Computed values

Crystal	Space group	Case	Theory	Remark	Result
m-HfO2	-	complex formed by a substitutional titanium impurity at the hafnium site and a substitutional lutetium impurity at the hafnium site, charge +2, spin 3/2, about C1 symmetry, nucleus: Ti with 7 O at 1.83 to 2.21 Å, part of the defect, 2.12 Å from the atom with the most spin	DD-PBE0 on HSE06 geometries	-	∫(ρ↑ − ρ↓) dV over the atom's Voronoi cell -0.056 electrons
a-GaZnO (Ga:Zn = 5:1)	-	O atom (neighbours Ga at 1.86 Å (which has 4 O), Ga at 1.89 Å (4 O), Zn at 1.99 Å (4 O); 2.47 Å from the defect) at an O vacancy (charge +2; the missing O was bonded to 2 Ga and 1 Zn; nearest metals Zn at 2.1 Å, Ga at 2.4 Å, Ga at 2.6 Å, Ga at 2.9 Å and Ga at 3.2 Å)	r2SCAN with half a core hole	such values missed their lab check; a learned potential made the glass	O K-edge onset energy relative to that of the same atom in the defect-free cell -0.10 eV; O K-edge XAS centroid shift vs. the same atom in the defect-free structure -0.40 eV
cubic ZnS	-	sulfur vacancy, charge state 0	r²SCAN	the vacancy's electrons may be shared out unevenly	average partial charge from Bader analysis of 3 zinc atoms 1.8 Å away from the defect center 0.64 e; Q_Zn (Bader, single atom at r = 2.7 Å from the defect centre) 0.89 e; average partial charge from Bader analysis of 6 sulfur atoms 3.6 Å away from the defect center -0.94 e; average partial charge from Bader analysis of 6 sulfur atoms 3.8 Å away from the defect center -0.94 e
Si_Al point defect close to the interface of amorphous Al2O3 on amorphous SiO2	-	distance to interface 2 = 1.0 Å, in a-Al2O3, O coordination number 4	HSE	one site in one model; a metastable level; the glass itself may hold the carrier; this method missed its lab check	ε_vert(-1→0) − E_VBM(a-Al2O3) 3.17 eV; lattice relaxation energy following the vertical -1 → 0 transition 1.94 eV; total mass-weighted displacement, 0/-1 3.0 amu^½ Å
wurtzite GaN	-	complex formed by interstitial nitrogen and a substitutional phosphorus impurity at the nitrogen site, charge 0, spin 1/2, about Cs symmetry, nucleus: Ga with 4 N at 1.93 to 1.96 Å, 5.07 Å from the atom with the most spin, mean of 2 alike	r2SCAN on HSE06 geometries	-	⁶⁹Ga quadrupolar coupling constant C_Q -5.51 MHz; ∫(ρ↑ − ρ↓) dV over the atom's Voronoi cell 0.005 electrons
amorphous mixed oxide of indium, gallium and zinc in the atomic proportions 1:3:6	-	Zn atom (bonded to 4 O at 1.87 to 2.29 Å), pristine structure from quench run 5	r2SCAN with semicore states	such values missed their lab check; a learned potential made the glass	⁶⁷Zn NQCC (C_Q) 36.5 MHz
Si–N bond cleavage by aqueous OH⁻ in the silicon nitride cluster model Si(NH2)3-NH2	-	with 4 extra explicit water molecules and 1 M etchant, via an associative route	ωB97M-V/SMD//B3LYP-D4	this method missed its lab check	E_elec(PC) rel. to isolated reactants -104.0 kJ/mol
H-transfer step from adsorbed CHCHCCHO to the Rh(100) surface, CHCHCCHO* → CHCHCCO* + H*	-	-	optB88-vdW//rev-vdW-DF2	not checked against measurements	reaction energy for separately adsorbed reactants and products 0.23 eV
acetylacetone (enol) adsorbed on GaAs(110), with one OH on each top Ga and one H on each top As	-	non-dissociative adsorption, θ = 0.74 nm⁻²	HSE06-D3//r2SCAN+rVV10	not checked against measurements; the surface is metastable, as it has a lower form	adsorbate binding energy E_b (more negative = stronger binding) -0.84 eV
monoclinic Al7BN8	Cm	substitutional palladium impurity at the aluminum site, chemically ordered alloy, 4b site, 4 N neighbors, mean bond length 1.90 Å	DD-RSH-CAM	less sure for a partly filled d or f shell	transition level ε(4+/3+) measured from the VBM 0.39 eV; transition level ε(4+/3+) measured down from the CBM 5.51 eV; transition level ε(3+/2+) measured from the VBM 1.04 eV; transition level ε(3+/2+) measured down from the CBM 4.86 eV; transition level ε(2+/0) measured from the VBM 2.00 eV; transition level ε(2+/0) measured down from the CBM 3.89 eV
(0001)-oriented α-Al2O3 with its surface hydroxylated to 15.3 bridging OH per nm²	-	Cl atom (bonded to Nb; accepting an H bond from O; one of 5 alike) of intact adsorbed NbCl5, surface coverage 0.73 nm⁻²	HSE06 ΔSCF on r2SCAN+rVV10 geometries	its lab check passed, but had no case like this; a bond of the surface opens	Cl 2p3/2 binding energy (referenced to the vacuum level of the adsorbate-free surface, calibrated to one measured line) 203.14 eV
OOH adsorbed on the Ir(111) surface precovered with 7.8 × 10^14 CO/cm²	-	periodic surface cell of 1.03 square nanometres	r2SCAN+rVV10//rev-vdW-DF2	the same calculation in rev-vdW-DF2 missed its lab check on clean surfaces; the layer rearranges into a higher form than its reference, and a lower one may exist; an adsorbed state may be short-lived	ΔE_f [H2O(g)/H2(g) reference] 3.60 eV; ΔE_ads relative to the clean surface (positive = weaker adsorption) 0.25 eV
rhombohedral GaInZnO4	R3m	substitutional scandium impurity at the zinc site, ordered model, q = +1, n_def = 1×10²⁰ cm⁻³, without phonon-carrier scattering	PBEsol (partly with r2SCAN force constants) + T-matrix and Boltzmann transport	the same calculation in r2SCAN missed its lab check on dopants that give free carriers; the defect's scattering is probably a little low; the real, disordered material conducts heat much less well	mean phonon-defect scattering rate τ⁻¹ at a frequency of 0.5 THz 0.0039 ns⁻¹; mean phonon-defect scattering rate τ⁻¹ at a frequency of 1 THz 0.056 ns⁻¹; mean phonon-defect scattering rate τ⁻¹ at a frequency of 1.5 THz 0.30 ns⁻¹; mean phonon-defect scattering rate τ⁻¹ at a frequency of 2 THz 1.2 ns⁻¹
amorphous mixed oxide of indium, gallium and zinc in the atomic proportions 1:1:4	-	O atom (bonded to 1 Ga and 2 Zn; to 1 Ga and 3 Zn without the defect; 3.36 Å from the defect) at an O vacancy holding one H (charge -1; as H on metal; the missing O was bonded to 1 In and 3 Zn; nearest metals Zn at 1.7 Å, Zn at 1.9 Å, Zn at 2.0 Å, In at 2.4 Å and Zn at 3.6 Å)	r²SCAN	such values missed their lab check; a learned potential made the glass; it may ionize in a larger cell; metals trap two of the electrons, and in HSE06 such forms are almost never as stable as charge +1; includes a lasting rearrangement of the glass	¹⁷O quadrupolar coupling constant C_Q 4.59 MHz; η_Q 0.40
reaction of Si(NH2)2(OH)-NH2 (cluster model of silicon nitride) with HO2⁻ in water that cleaves the Si-N bond of the cluster while leaving the O-O bond of HO2⁻ intact	-	3 added explicit waters, c(etchant) = 1 mol/L, associative path instead of the lowest path located	DLPNO-CCSD(T)/CBS//B3LYP-D4 plus ωB97M-V/SMD solvation	this method missed its lab check; ωB97M-V's Si-N barriers are far below those from measured etch rates	Gibbs energy of activation at 25 °C taken as the largest increase from the reactants or any preceding minimum 40.6 kJ/mol
pristine m-WO3(001)	-	ordered monolayer of the phosphonic acid C6H2F5O3P (R-PO(OH)2 → RPO3H* + H*, R = pentafluorophenyl, H* on a surface anion), packing density 1.84 molecules/nm², 1 per supercell	optB88-vdW on rev-vdW-DF2 geometries	not checked against measurements; protons moved, so the layer isn't quite the equation's product	energy of reaction per attached molecule starting from the unfunctionalised substrate and the gas (negative if downhill) -2.42 eV
amorphous mixed oxide of indium, gallium and zinc in the atomic proportions 5:1:6	-	Zn atom (neighbours O at 1.92, 2.02 and 2.04 Å; H at 1.63 Å; nearest metal Zn at 2.91 Å; 1.63 Å from the defect) at interstitial H (charge -1; as H on metal; nearest metals Zn at 1.6 Å, Zn at 1.9 Å, In at 2.0 Å, Zn at 2.2 Å and In at 3.4 Å)	HSE06 ΔSCF on r2SCAN geometries	not checked against measurements; a learned potential made the glass; usually not the lowest form at this charge; without the cell's charged background, about 0.2 eV higher per unit of positive charge	core-electron binding energy shift ΔCEBE of Zn 2p from the Zn mean in the defect-free film 0.46 eV
amorphous In-Zn oxide (In:Zn = 1:1)	-	Zn atom (with a share of the trapped electrons; neighbours O at 1.92, 2.00 and 2.16 Å; nearest metal In at 2.63 Å; 1.57 Å from the defect) at an O vacancy with one H 4.1 Å away (charge -1; as H on metal; the missing O was bonded to 2 In and 2 Zn; the metals nearest to the vacant site are Zn at 1.6 Å, In at 1.8 Å, In at 2.5 Å, In at 3.1 Å and Zn at 3.3 Å)	r²SCAN	such values missed their lab check; a learned potential made the glass; metals trap two of the electrons, and in HSE06 such forms are almost never as stable as charge +1; the sign means little, as η is near 1	⁶⁷Zn NQCC (C_Q) 20.6 MHz; η_Q 0.91
clean β-Si3N4(0001) slab	-	C atom (bonded to 2 H, N and C; C-N 1.50 Å, C-C 1.52 Å) of intact adsorbed Zr(NEtMe)4, surface coverage 0.67 nm⁻²	PBEsol ΔSCF on r2SCAN+rVV10 geometries	its lab check passed, but had no case like this; the surface is metastable, as it has a lower form; partly dissociated, with a bond stretched by over 18%	C 1s binding energy (referenced to the vacuum level of the adsorbate-free surface, calibrated to one measured line) 290.65 eV
m-ZrO2	-	complex formed by a substitutional hafnium impurity at the zirconium site and a substitutional germanium impurity at the zirconium site, charge -1, spin 1/2, about C1 symmetry, nucleus: O with 3 Zr at 2.08 to 2.19 Å, 2.57 Å from the atom with the most spin	PBEsol on HSE06 geometries	this charge is never the stable one	isotropic part of the ¹⁷O hyperfine tensor -26.7 MHz; ¹⁷O anisotropic HFCC A_aniso (A∥ = A_iso + 2A_aniso) -4.65 MHz; ¹⁷O nuclear quadrupole coupling e²Qq/h -1.27 MHz; ∫(ρ↑ − ρ↓) dV over the atom's Voronoi cell 0.042 electrons
t-phase HfO2 (space group P42/nmc) with 6.25 cation% Ba and 12.5 cation% Nb	-	fully relaxed Hf26Nb4Ba2O64 supercell, one special quasi-random structure	r2SCAN+rVV10	this method missed its lab check; the tetragonal cell is distorted, and is tetragonal only on average; the cell is held, and may deform if free	direction-averaged clamped-strain static permittivity 29.7; smallest eigenvalue of the static ε_r tensor at zero strain change 18.2; intermediate principal value of the clamped static dielectric tensor 32.7; largest principal static dielectric constant at fixed strain 38.2
solid Fe(C8H7)(C5H5) (C8H7 has SMILES CC#Cc1ccc[cH-]1)	-	molecular solid, P-1, 4 f.u. per primitive cell	r2SCAN-D4//rev-vdW-DF2	the same calculation in rev-vdW-DF2 missed its lab check on differences between like compounds	static energy of sublimation ΔE_sub, phonons and molecular vibrations excluded 92.7 kJ/mol; ΔH_sub(298 K) 86.7 kJ/mol; D4 dispersion contribution to the static sublimation energy 56.1 kJ/mol
gaseous Te(NEtMe)2	-	name: bis(ethylmethylamido)tellurium	ωB97X-D3(BJ)	-	Hirshfeld charge of the tellurium atom 0.22 e; Hirshfeld charge on each ethylmethylamido ligand -0.11 e
a shorted capacitor of polar (Pca21) Hf0.5Zr0.5O2 (001) between Ti-ended TiN(111) electrodes	-	8 cation planes thick, ordered alloy, rock-salt TiN strained to fit the film, abrupt single-domain model, polarization counted from cubic fluorite, with 1/2 O removed and 1/2 F added for each outermost cation at its top interface, polarized away from the top interface	LDA on r2SCAN+rVV10 geometries	not checked against measurements; the film became distorted at an interface; the reference film became distorted at an interface	change in conduction band offset at the top electrode relative to the stoichiometric interface -0.01 eV